With transition-state theory with Eckart tunneling on PBE0-D3(BJ)//ωB97X-D3(BJ), we obtain for the abstraction HfCl4(g) + SiCl3(g) → HfCl3(g) + SiCl4(g) (remark: not checked against measurements; strong spin-orbit coupling is left out) a decadic logarithm of the reaction rate constant in cm³ per molecule per second at 100 °C in the high-pressure limit of -18.4, a decadic logarithm of the reaction rate constant in cm³ per molecule per second at 200 °C in the high-pressure limit of -17.7, a decadic logarithm of the reaction rate constant in cm³ per molecule per second at 300 °C in the high-pressure limit of -17.2 and a decadic logarithm of the reaction rate constant in cm³ per molecule per second at 400 °C in the high-pressure limit of -16.8.

Calculations on the gas-phase ligand exchange MoH2Cp2 + Al(C2H5)3 → MoH(C2H5)Cp2 + AlH(C2H5)2 with transition-state theory with Eckart tunneling on r²SCAN-D4//ωB97X-D3(BJ) (remark: not checked against measurements) yield a decadic logarithm of the reaction rate constant in cm³ per molecule per second at 100 °C in the high-pressure limit of -35.3, a decadic logarithm of the reaction rate constant in cm³ per molecule per second at 200 °C in the high-pressure limit of -31.3, a decadic logarithm of the reaction rate constant in cm³ per molecule per second at 300 °C in the high-pressure limit of -28.6 and a decadic logarithm of the reaction rate constant in cm³ per molecule per second at 400 °C in the high-pressure limit of -26.7.

With transition-state theory with Eckart tunneling on PBE0-D3(BJ)//ωB97X-D3(BJ), we obtain for the gas-phase reaction Ti(N(CH3)2)4 + SiH(NH2)3 → TiH(N(CH3)2)3 + Si(NH2)3(N(CH3)2) (second reactant: a molecular model of a hydride on nitride; surface modeled: silicon nitride) (remark: not checked against measurements) a decadic logarithm of the reaction rate constant in cm³ per molecule per second at 100 °C in the high-pressure limit of -24.3, a decadic logarithm of the reaction rate constant in cm³ per molecule per second at 200 °C in the high-pressure limit of -22.6, a decadic logarithm of the reaction rate constant in cm³ per molecule per second at 300 °C in the high-pressure limit of -21.5 and a decadic logarithm of the reaction rate constant in cm³ per molecule per second at 400 °C in the high-pressure limit of -20.6.

With transition-state theory with Eckart tunneling on PW6B95-D3(BJ)//ωB97X-D3(BJ), we obtain for the gas-phase formation of PtClI(CO)2 and SiH2ClI from PtCl2(CO)2 and SiH2I2 via ligand exchange (remark: not checked against measurements) a decadic logarithm of the reaction rate constant in cm³ per molecule per second at 100 °C in the high-pressure limit of -25.0, a decadic logarithm of the reaction rate constant in cm³ per molecule per second at 200 °C in the high-pressure limit of -23.0, a decadic logarithm of the reaction rate constant in cm³ per molecule per second at 300 °C in the high-pressure limit of -21.6 and a decadic logarithm of the reaction rate constant in cm³ per molecule per second at 400 °C in the high-pressure limit of -20.7.

Calculations on the reaction of Ni(CH2CHCH2)2 with CH3OH to form Ni(CH2CHCH2)(CH3O) and CH3CHCH2 in the gas phase with transition-state theory with Eckart tunneling on ωB97M-V//ωB97X-D3(BJ) (remark: this method missed its lab check on rates; part of the path wasn't followed, so the barrier may be higher) yield a decadic logarithm of the reaction rate constant in cm³ per molecule per second at 100 °C in the high-pressure limit of -21.4, a decadic logarithm of the reaction rate constant in cm³ per molecule per second at 200 °C in the high-pressure limit of -19.9, a decadic logarithm of the reaction rate constant in cm³ per molecule per second at 300 °C in the high-pressure limit of -18.8 and a decadic logarithm of the reaction rate constant in cm³ per molecule per second at 400 °C in the high-pressure limit of -18.0.

Calculations on the gas-phase oxidative addition Rh(MeCp) + H2O → RhH(MeCp)(OH) with transition-state theory with Eckart tunneling on CCSD(T)//ωB97X-D3(BJ) (remark: the same calculation in ωB97M-V missed its lab check on rates; needs a change of spin, so may be far slower; may be far slower at low pressure; its basis overbinds saddles with such heavy atoms, so the barrier is probably too low) yield a log10 of the high-pressure-limit rate constant (cm³ molecule⁻¹ s⁻¹) for the singlet pathway at 100 °C of -14.2, a log10 of the high-pressure-limit rate constant (cm³ molecule⁻¹ s⁻¹) for the singlet pathway at 200 °C of -14.1, a log10 of the high-pressure-limit rate constant (cm³ molecule⁻¹ s⁻¹) for the singlet pathway at 300 °C of -14.0 and a log10 of the high-pressure-limit rate constant (cm³ molecule⁻¹ s⁻¹) for the singlet pathway at 400 °C of -13.9.

With transition-state theory with Eckart tunneling on CCSD(T)//ωB97X-D3(BJ), we obtain for the gas-phase silylation CoCl2 + SiH4 → Co(SiH3)Cl + HCl (remark: not checked against measurements; its basis overbinds saddles with such heavy atoms, so the barrier is probably too low) a decadic logarithm of the reaction rate constant in cm³ per molecule per second at 100 °C in the high-pressure limit of -31.0, a decadic logarithm of the reaction rate constant in cm³ per molecule per second at 200 °C in the high-pressure limit of -26.8, a decadic logarithm of the reaction rate constant in cm³ per molecule per second at 300 °C in the high-pressure limit of -24.0 and a decadic logarithm of the reaction rate constant in cm³ per molecule per second at 400 °C in the high-pressure limit of -22.0.

With transition-state theory with Eckart tunneling on PBE0-D3(BJ)//ωB97X-D3(BJ), we obtain for the gas-phase oxidative addition CoCp(CO) + H2O → CoHCp(OH)(CO) (remark: the same calculation in ωB97M-V missed its lab check on rates; needs a change of spin, so may be far slower; may be far slower at low pressure) a log10 of the high-pressure-limit rate constant (cm³ molecule⁻¹ s⁻¹) for the singlet pathway at 100 °C of -30.3, a log10 of the high-pressure-limit rate constant (cm³ molecule⁻¹ s⁻¹) for the singlet pathway at 200 °C of -26.9, a log10 of the high-pressure-limit rate constant (cm³ molecule⁻¹ s⁻¹) for the singlet pathway at 300 °C of -24.7 and a log10 of the high-pressure-limit rate constant (cm³ molecule⁻¹ s⁻¹) for the singlet pathway at 400 °C of -23.1.

Calculations on the gas-phase formation of NbClF4 and BCl2F from NbF5 and BCl3 via ligand exchange with transition-state theory with Eckart tunneling on PBE0-D3(BJ)//ωB97X-D3(BJ) (remark: not checked against measurements; overstated, as the saddle lies below the reactants) yield a decadic logarithm of the reaction rate constant in cm³ per molecule per second at 100 °C in the high-pressure limit of -15.3, a decadic logarithm of the reaction rate constant in cm³ per molecule per second at 200 °C in the high-pressure limit of -15.1, a decadic logarithm of the reaction rate constant in cm³ per molecule per second at 300 °C in the high-pressure limit of -14.9 and a decadic logarithm of the reaction rate constant in cm³ per molecule per second at 400 °C in the high-pressure limit of -14.8.

Calculations on the gas-phase reaction H2O + cyclo[CH2SiH2CH2SiH2] → CH3SiH2CH2SiH2OH (second reactant: a molecular model of a carbosilane ring of two Si; surface modeled: a low-k organosilicate) with transition-state theory with Eckart tunneling on r²SCAN-D4//ωB97X-D3(BJ) (remark: not checked against measurements) yield a decadic logarithm of the reaction rate constant in cm³ per molecule per second at 100 °C in the high-pressure limit of -29.9, a decadic logarithm of the reaction rate constant in cm³ per molecule per second at 200 °C in the high-pressure limit of -26.4, a decadic logarithm of the reaction rate constant in cm³ per molecule per second at 300 °C in the high-pressure limit of -24.1 and a decadic logarithm of the reaction rate constant in cm³ per molecule per second at 400 °C in the high-pressure limit of -22.4.

Calculations on the gas-phase protolysis Cu(acac)2 + N2H4 → Cu(NH2NH)(acac) + Hacac (Hacac: acetylacetone (enol), acac: acetylacetonate) with transition-state theory with Eckart tunneling on PW6B95-D3(BJ)//ωB97X-D3(BJ) (remark: the same calculation in ωB97M-V missed its lab check on rates) yield a decadic logarithm of the reaction rate constant in cm³ per molecule per second at 100 °C in the high-pressure limit of -22.1, a decadic logarithm of the reaction rate constant in cm³ per molecule per second at 200 °C in the high-pressure limit of -20.4, a decadic logarithm of the reaction rate constant in cm³ per molecule per second at 300 °C in the high-pressure limit of -19.2 and a decadic logarithm of the reaction rate constant in cm³ per molecule per second at 400 °C in the high-pressure limit of -18.4.

With transition-state theory with Eckart tunneling on r²SCAN-D4//ωB97X-D3(BJ), we obtain for the gas-phase formation of Rh(CH2CHCH2)2Cl and Al(CH2CHCH2)(CH3)2 from Rh(CH2CHCH2)3 and Al(CH3)2Cl via ligand exchange (remark: not checked against measurements; in ωB97M-V at 300 °C it's limited by the products' separation, so only an upper bound) a decadic logarithm of the reaction rate constant in cm³ per molecule per second at 100 °C in the high-pressure limit of -23.5, a decadic logarithm of the reaction rate constant in cm³ per molecule per second at 200 °C in the high-pressure limit of -20.2, a decadic logarithm of the reaction rate constant in cm³ per molecule per second at 300 °C in the high-pressure limit of -18.2 and a decadic logarithm of the reaction rate constant in cm³ per molecule per second at 400 °C in the high-pressure limit of -17.5.

With transition-state theory with Eckart tunneling on PW6B95-D3(BJ)//ωB97X-D3(BJ), we obtain for the gas-phase abstraction TaF5 + SiCl3 → TaF4 + SiCl3F (remark: not checked against measurements; a lower saddle may exist; strong spin-orbit coupling is left out) a decadic logarithm of the reaction rate constant in cm³ per molecule per second at 100 °C in the high-pressure limit of -16.6, a decadic logarithm of the reaction rate constant in cm³ per molecule per second at 200 °C in the high-pressure limit of -16.3, a decadic logarithm of the reaction rate constant in cm³ per molecule per second at 300 °C in the high-pressure limit of -16.1 and a decadic logarithm of the reaction rate constant in cm³ per molecule per second at 400 °C in the high-pressure limit of -15.9.

Calculations on the gas-phase formation of TiHCl3 and SiHCl3 from TiCl4 and SiH2Cl2 via ligand exchange with transition-state theory with Eckart tunneling on CCSD(T)//ωB97X-D3(BJ) (remark: not checked against measurements; part of the path wasn't followed, so the barrier may be higher; its basis overbinds saddles with such heavy atoms, so the barrier is probably too low) yield a decadic logarithm of the reaction rate constant in cm³ per molecule per second at 100 °C in the high-pressure limit of -30.7, a decadic logarithm of the reaction rate constant in cm³ per molecule per second at 200 °C in the high-pressure limit of -27.3, a decadic logarithm of the reaction rate constant in cm³ per molecule per second at 300 °C in the high-pressure limit of -25.1 and a decadic logarithm of the reaction rate constant in cm³ per molecule per second at 400 °C in the high-pressure limit of -23.5.

Calculations on the abstraction HfCl4(g) + SiH3(g) → HfCl3(g) + SiH3Cl(g) with transition-state theory with Eckart tunneling on r²SCAN-D4//ωB97X-D3(BJ) (remark: not checked against measurements; strong spin-orbit coupling is left out) yield a decadic logarithm of the reaction rate constant in cm³ per molecule per second at 100 °C in the high-pressure limit of -19.0, a decadic logarithm of the reaction rate constant in cm³ per molecule per second at 200 °C in the high-pressure limit of -17.7, a decadic logarithm of the reaction rate constant in cm³ per molecule per second at 300 °C in the high-pressure limit of -16.9 and a decadic logarithm of the reaction rate constant in cm³ per molecule per second at 400 °C in the high-pressure limit of -16.3.

With transition-state theory with Eckart tunneling on PBE0-D3(BJ)//ωB97X-D3(BJ), we obtain for the homogeneous gas-phase silylation step Al(CH3)2Cl + SiH4 → Al(SiH3)(CH3)2 + HCl (remark: not checked against measurements) a decadic logarithm of the reaction rate constant in cm³ per molecule per second at 100 °C in the high-pressure limit of -33.2, a decadic logarithm of the reaction rate constant in cm³ per molecule per second at 200 °C in the high-pressure limit of -28.9, a decadic logarithm of the reaction rate constant in cm³ per molecule per second at 300 °C in the high-pressure limit of -26.0 and a decadic logarithm of the reaction rate constant in cm³ per molecule per second at 400 °C in the high-pressure limit of -23.9.

Calculations on the gas-phase ligand exchange Ru(CH3)Cp(CO)2 + BH3 → RuHCp(CO)2 + BH2CH3 with transition-state theory with Eckart tunneling on PW6B95-D3(BJ)//ωB97X-D3(BJ) (remark: not checked against measurements) yield a decadic logarithm of the reaction rate constant in cm³ per molecule per second at 100 °C in the high-pressure limit of -23.7, a decadic logarithm of the reaction rate constant in cm³ per molecule per second at 200 °C in the high-pressure limit of -21.5, a decadic logarithm of the reaction rate constant in cm³ per molecule per second at 300 °C in the high-pressure limit of -20.1 and a decadic logarithm of the reaction rate constant in cm³ per molecule per second at 400 °C in the high-pressure limit of -19.0.

Calculations on the gas-phase oxidative addition WCp2 + HCl → WHCp2Cl with transition-state theory with Eckart tunneling on PBE0-D3(BJ)//ωB97X-D3(BJ) (remark: the same calculation in ωB97M-V missed its lab check on rates; needs a change of spin, so may be far slower; overstated, as the saddle lies below the reactants; may be far slower at low pressure; strong spin-orbit coupling is left out) yield a log10 of the high-pressure-limit rate constant (cm³ molecule⁻¹ s⁻¹) for the triplet pathway at 100 °C of -10.2, a log10 of the high-pressure-limit rate constant (cm³ molecule⁻¹ s⁻¹) for the triplet pathway at 200 °C of -10.8, a log10 of the high-pressure-limit rate constant (cm³ molecule⁻¹ s⁻¹) for the triplet pathway at 300 °C of -11.2 and a log10 of the high-pressure-limit rate constant (cm³ molecule⁻¹ s⁻¹) for the triplet pathway at 400 °C of -11.4.

Calculations on the reaction of TaCl5 with HI to form TaCl4I and HCl in the gas phase with transition-state theory with Eckart tunneling on CCSD(T)//ωB97X-D3(BJ) (remark: the same calculation in ωB97M-V missed its lab check on rates; its basis overbinds saddles with such heavy atoms, so the barrier is probably too low) yield a decadic logarithm of the reaction rate constant in cm³ per molecule per second at 100 °C in the high-pressure limit of -16.7, a decadic logarithm of the reaction rate constant in cm³ per molecule per second at 200 °C in the high-pressure limit of -15.9, a decadic logarithm of the reaction rate constant in cm³ per molecule per second at 300 °C in the high-pressure limit of -15.4 and a decadic logarithm of the reaction rate constant in cm³ per molecule per second at 400 °C in the high-pressure limit of -15.0.

Calculations on the gas-phase abstraction pathway from Ni(dmap)2 + H to Ni(CH3N(CH3)CHCH(CH3)O)(dmap) + H2 (dmap: 1-dimethylamino-2-propoxide) with transition-state theory with Eckart tunneling on r²SCAN-D4//ωB97X-D3(BJ) (remark: not checked against measurements; spin-contaminated) yield a decadic logarithm of the reaction rate constant in cm³ per molecule per second at 100 °C in the high-pressure limit of -10.1, a decadic logarithm of the reaction rate constant in cm³ per molecule per second at 200 °C in the high-pressure limit of -10.1, a decadic logarithm of the reaction rate constant in cm³ per molecule per second at 300 °C in the high-pressure limit of -10.1 and a decadic logarithm of the reaction rate constant in cm³ per molecule per second at 400 °C in the high-pressure limit of -10.1.

Calculations on the gas-phase protolysis SiH2Cl2 + HCl → SiHCl3 + H2 with transition-state theory with Eckart tunneling on ωB97M-V//ωB97X-D3(BJ) (remark: this method missed its lab check on rates) yield a decadic logarithm of the reaction rate constant in cm³ per molecule per second at 100 °C in the high-pressure limit of -34.5, a decadic logarithm of the reaction rate constant in cm³ per molecule per second at 200 °C in the high-pressure limit of -29.9, a decadic logarithm of the reaction rate constant in cm³ per molecule per second at 300 °C in the high-pressure limit of -26.9 and a decadic logarithm of the reaction rate constant in cm³ per molecule per second at 400 °C in the high-pressure limit of -24.7.

Calculations on the gas-phase ligand exchange WCl5 + SiH3N(CH3)2 → W(N(CH3)2)Cl4 + SiH3Cl with transition-state theory with Eckart tunneling on ωB97M-V//ωB97X-D3(BJ) (remark: not checked against measurements; overstated, as the saddle lies below the reactants; strong spin-orbit coupling is left out) yield a decadic logarithm of the reaction rate constant in cm³ per molecule per second at 100 °C in the high-pressure limit of -16.3, a decadic logarithm of the reaction rate constant in cm³ per molecule per second at 200 °C in the high-pressure limit of -16.3, a decadic logarithm of the reaction rate constant in cm³ per molecule per second at 300 °C in the high-pressure limit of -16.2 and a decadic logarithm of the reaction rate constant in cm³ per molecule per second at 400 °C in the high-pressure limit of -16.2.

With transition-state theory with Eckart tunneling on PBE0-D3(BJ)//ωB97X-D3(BJ), we obtain for the gas-phase ligand exchange Rh(C2H4)2(acac) + Al(CH3)3 → Rh(C2H4)2(CH3) + Al(acac)(CH3)2 (acac: acetylacetonate) (remark: not checked against measurements; one step's saddle wasn't found in DFT; a far lower saddle may exist; overstated, as the saddle lies below the reactants) a decadic logarithm of the reaction rate constant in cm³ per molecule per second at 100 °C in the high-pressure limit of -9.5, a decadic logarithm of the reaction rate constant in cm³ per molecule per second at 200 °C in the high-pressure limit of -9.6, a decadic logarithm of the reaction rate constant in cm³ per molecule per second at 300 °C in the high-pressure limit of -10.2 and a decadic logarithm of the reaction rate constant in cm³ per molecule per second at 400 °C in the high-pressure limit of -10.9.

Calculations on the gas-phase ligand exchange Rh(acac)(cod) + BH3 → RhH(cod) + BH2OC(CH3)(CHC(CH3)(O)) (acac: acetylacetonate, cod: 1,5-cyclooctadiene) with transition-state theory with Eckart tunneling on ωB97M-V//ωB97X-D3(BJ) (remark: not checked against measurements; a lower saddle may exist; overstated, as the saddle lies below the reactants) yield a decadic logarithm of the reaction rate constant in cm³ per molecule per second at 100 °C in the high-pressure limit of -13.8, a decadic logarithm of the reaction rate constant in cm³ per molecule per second at 200 °C in the high-pressure limit of -13.7, a decadic logarithm of the reaction rate constant in cm³ per molecule per second at 300 °C in the high-pressure limit of -13.7 and a decadic logarithm of the reaction rate constant in cm³ per molecule per second at 400 °C in the high-pressure limit of -13.6.

With transition-state theory with Eckart tunneling on r²SCAN-D4//ωB97X-D3(BJ), we obtain for the abstraction InF3(g) + CH3(g) → InF2(g) + CH3F(g) a decadic logarithm of the reaction rate constant in cm³ per molecule per second at 100 °C in the high-pressure limit of -16.8, a decadic logarithm of the reaction rate constant in cm³ per molecule per second at 200 °C in the high-pressure limit of -15.7, a decadic logarithm of the reaction rate constant in cm³ per molecule per second at 300 °C in the high-pressure limit of -15.0 and a decadic logarithm of the reaction rate constant in cm³ per molecule per second at 400 °C in the high-pressure limit of -14.5.

Calculations on the gas-phase abstraction Rh(cod)Cp + CH3 → Rh(cyclo[CH2CH2CHCHCH2CHCHCH])Cp + CH4 (cod: 1,5-cyclooctadiene) with transition-state theory with Eckart tunneling on r²SCAN-D4//ωB97X-D3(BJ) (remark: not checked against measurements) yield a decadic logarithm of the reaction rate constant in cm³ per molecule per second at 100 °C in the high-pressure limit of -15.0, a decadic logarithm of the reaction rate constant in cm³ per molecule per second at 200 °C in the high-pressure limit of -14.7, a decadic logarithm of the reaction rate constant in cm³ per molecule per second at 300 °C in the high-pressure limit of -14.4 and a decadic logarithm of the reaction rate constant in cm³ per molecule per second at 400 °C in the high-pressure limit of -14.2.

With transition-state theory with Eckart tunneling on r²SCAN-D4//ωB97X-D3(BJ), we obtain for the gas-phase reaction Si(CH3)3(NHSi(CH3)3) + Si(OH)(OSiH3)3 → Si(OH)(CH3)3 + Si(CH3)3(NHSi(OSiH3)3) (second reactant: a molecular model of a lone silanol; surface modeled: silica) (remark: not checked against measurements) a decadic logarithm of the reaction rate constant in cm³ per molecule per second at 100 °C in the high-pressure limit of -33.6, a decadic logarithm of the reaction rate constant in cm³ per molecule per second at 200 °C in the high-pressure limit of -30.6, a decadic logarithm of the reaction rate constant in cm³ per molecule per second at 300 °C in the high-pressure limit of -28.6 and a decadic logarithm of the reaction rate constant in cm³ per molecule per second at 400 °C in the high-pressure limit of -27.2.

With transition-state theory with Eckart tunneling on PBE0-D3(BJ)//ωB97X-D3(BJ), we obtain for the abstraction HfF4(g) + CH3(g) → HfF3(g) + CH3F(g) (remark: not checked against measurements; strong spin-orbit coupling is left out) a decadic logarithm of the reaction rate constant in cm³ per molecule per second at 100 °C in the high-pressure limit of -39.2, a decadic logarithm of the reaction rate constant in cm³ per molecule per second at 200 °C in the high-pressure limit of -33.4, a decadic logarithm of the reaction rate constant in cm³ per molecule per second at 300 °C in the high-pressure limit of -29.6 and a decadic logarithm of the reaction rate constant in cm³ per molecule per second at 400 °C in the high-pressure limit of -26.9.

Calculations on the gas-phase ligand exchange SiH3N(CH3)2 + SiH3N(CH3)2 → SiH2(N(CH3)2)2 + SiH4 with transition-state theory with Eckart tunneling on r²SCAN-D4//ωB97X-D3(BJ) (remark: not checked against measurements) yield a decadic logarithm of the reaction rate constant in cm³ per molecule per second at 100 °C in the high-pressure limit of -25.6, a decadic logarithm of the reaction rate constant in cm³ per molecule per second at 200 °C in the high-pressure limit of -23.7, a decadic logarithm of the reaction rate constant in cm³ per molecule per second at 300 °C in the high-pressure limit of -22.4 and a decadic logarithm of the reaction rate constant in cm³ per molecule per second at 400 °C in the high-pressure limit of -21.5.

Calculations on the gas-phase formation of Pt(CH3)Cl(CO)2 and SiH2ClCH3 from Pt(CH3)2(CO)2 and SiH2Cl2 via ligand exchange with transition-state theory with Eckart tunneling on ωB97M-V//ωB97X-D3(BJ) (remark: not checked against measurements; part of the path wasn't followed, so the barrier may be higher) yield a decadic logarithm of the reaction rate constant in cm³ per molecule per second at 100 °C in the high-pressure limit of -39.2, a decadic logarithm of the reaction rate constant in cm³ per molecule per second at 200 °C in the high-pressure limit of -34.3, a decadic logarithm of the reaction rate constant in cm³ per molecule per second at 300 °C in the high-pressure limit of -31.1 and a decadic logarithm of the reaction rate constant in cm³ per molecule per second at 400 °C in the high-pressure limit of -28.7.

Calculations on the gas-phase oxidative addition Ru(tmm)(CO)2 + SiH2Cl2 → Ru(SiH2Cl)(tmm)Cl(CO)2 (tmm: trimethylenemethane) with transition-state theory with Eckart tunneling on PW6B95-D3(BJ)//ωB97X-D3(BJ) (remark: the same calculation in ωB97M-V missed its lab check on rates; overstated, as the saddle lies below the reactants; may be far slower at low pressure; the pair may be trapped as a complex) yield a decadic logarithm of the reaction rate constant in cm³ per molecule per second at 100 °C in the high-pressure limit of -14.0, a decadic logarithm of the reaction rate constant in cm³ per molecule per second at 200 °C in the high-pressure limit of -14.4, a decadic logarithm of the reaction rate constant in cm³ per molecule per second at 300 °C in the high-pressure limit of -14.6 and a decadic logarithm of the reaction rate constant in cm³ per molecule per second at 400 °C in the high-pressure limit of -14.8.

Calculations on the gas-phase reaction C6H5NH2 + cyclo[CH2SiH2CH2SiH2] → C6H5NHSiH2CH2SiH2CH3 (second reactant: a molecular model of a carbosilane ring of two Si; surface modeled: a low-k organosilicate) with transition-state theory with Eckart tunneling on PW6B95-D3(BJ)//ωB97X-D3(BJ) (remark: not checked against measurements) yield a decadic logarithm of the reaction rate constant in cm³ per molecule per second at 100 °C in the high-pressure limit of -35.1, a decadic logarithm of the reaction rate constant in cm³ per molecule per second at 200 °C in the high-pressure limit of -30.9, a decadic logarithm of the reaction rate constant in cm³ per molecule per second at 300 °C in the high-pressure limit of -28.2 and a decadic logarithm of the reaction rate constant in cm³ per molecule per second at 400 °C in the high-pressure limit of -26.2.